Computed values

## Ge(111)-H surface, neutral N atom on Ge's site, A = 1.25 nm² per surface cell
HSE06-D3(BJ)//r²SCAN+rVV10 results
remark: r2SCAN+rVV10 missed its lab check
segregation energy E(L1) − E(L8): -1.50 eV
E<sub>seg</sub>(8→2) (negative = favourable): -0.69 eV
E<sub>seg</sub>, L8 → L3 (negative if favorable): -0.32 eV
segregation energy from layer 8 to layer 4, negative if favorable: -0.06 eV
segregation energy from the eighth atomic layer to the top atomic layer, with that site's H gone to the gas as ½ H<sub>2</sub> (negative if favourable): -0.97 eV